When the reaction cyclo[C(CH(CH3)2)CHCC(CH3)(O)CHCH]* + O* → cyclo[C(CH(CH2)(CH3))CHCC(CH3)(O)CHCH]* + OH* on Ru(10-15) is calculated with rev-vdW-DF2, the C-H bond length in the transition state (breaking bond) is 1.42 Å, the r(H···O) of the newly forming bond in the transition structure is 1.21 Å, the magnitude of the imaginary vibrational wavenumber at the saddle point, slab kept rigid is 1350 1/cm, the net atomic Bader charges summed over the adsorbate in the transition state is -1.85 e and the zero-point energy correction to the forward activation energy is -0.15 eV.
We ran ωB97X-D3(BJ) on gaseous Rh(CO)(NH3)⁻ (singlet, anion of: ammine(carbonyl)rhodium) and found that its Rh–C distance is 1.760 Å, its Rh–N distance is 2.160 Å and its θ_C-Rh-N is 180 deg.